Within r²SCAN, the (110) surface of Sc4PdIn3 (space group P4/mmm) (4.6 Å film) is found to have an average nearest-neighbor distance of 2.908 angstrom, a slab thickness between the outermost nuclei of 2.419 angstrom and a minimum atomic pair distance r_min of 2.623 angstrom.
Within r²SCAN, the (101̄0) surface plane of hexagonal Zr₃RhGa₅ (space group P6̄2m) (22.9 Å thin film) is found to have an average nearest-neighbor distance of 2.614 angstrom, a slab thickness between the outermost nuclei of 21.61 angstrom and a minimum atomic pair distance r_min of 2.523 angstrom.
The (001) surface plane of MnP-type RhGe (9.7 Å thin film) was studied in PBEsol, where its average nearest-neighbor distance equals 2.443 angstrom, its slab thickness between the outermost nuclei equals 8.546 angstrom and its minimum atomic pair distance r_min equals 2.434 angstrom.
The (001) surface plane of monoclinic Mg₅Ga₂ (space group C2/c) (11.3 Å thin film) was studied in PBEsol, where its average nearest-neighbor distance equals 2.788 angstrom, its slab thickness between the outermost nuclei equals 9.744 angstrom and its minimum atomic pair distance r_min equals 2.721 angstrom.
The (101̄1) surface plane of rhombohedral Ti₆Co₇ (space group R3̄m) (8.1 Å thin film) was studied in r²SCAN (remark: doubtful), where its average nearest-neighbor distance equals 2.463 angstrom, its slab thickness between the outermost nuclei equals 7.481 angstrom and its minimum atomic pair distance r_min equals 2.316 angstrom.
Within r²SCAN, the (100) surface plane of orthorhombic Fe₅B₂ (space group Cmmm) (5.8 Å thin film) is found to have an average nearest-neighbor distance of 2.066 angstrom, a slab thickness between the outermost nuclei of 4.370 angstrom and a minimum atomic pair distance r_min of 1.760 angstrom.
Within r²SCAN, the (0001) surface plane of rhombohedral MoPd₂ (space group R3̄m) (20.2 Å thin film) is found to have an average nearest-neighbor distance of 2.729 angstrom, a slab thickness between the outermost nuclei of 17.98 angstrom and a minimum atomic pair distance r_min of 2.713 angstrom.
A thin film exposing the (110) face of ThAu₂In (around 12 angstroms thick, outermost gold swapped out for palladium) was studied in PBEsol, where its average nearest-neighbor distance equals 2.904 angstrom, its z_max − z_min of the atomic positions equals 9.948 angstrom and its substituent–host nearest-neighbor distance in the film equals 2.775 angstrom.
The (010) surface plane of monoclinic LaPd₂Sn₂ (space group C2/m) (6.8 Å thin film) was studied in r²SCAN, where its average nearest-neighbor distance equals 2.747 angstrom, its slab thickness between the outermost nuclei equals 6.038 angstrom and its minimum atomic pair distance r_min equals 2.601 angstrom.
Within r²SCAN, the (100) surface plane of tetragonal SrScPt₂Zn (space group I4̄m2) (8.3 Å thin film) is found to have an average nearest-neighbor distance of 2.688 angstrom, a slab thickness between the outermost nuclei of 6.377 angstrom and a minimum atomic pair distance r_min of 2.516 angstrom.
The (100) surface plane of tetragonal ordered Ba₀.₅Sr₀.₅WO₄ (space group I4̄m2) (11.8 Å thin film) was studied in HSE06, where its average nearest-neighbor distance equals 1.905 angstrom, its slab thickness between the outermost nuclei equals 10.60 angstrom and its minimum atomic pair distance r_min equals 1.740 angstrom.
Within r²SCAN, the (112̄0) surface plane of rhombohedral Pb₃CdSnS₅ (space group R3m) (4.1 Å thin film) is found to have an average nearest-neighbor distance of 2.629 angstrom, a slab thickness between the outermost nuclei of 2.275 angstrom and a minimum atomic pair distance r_min of 2.561 angstrom.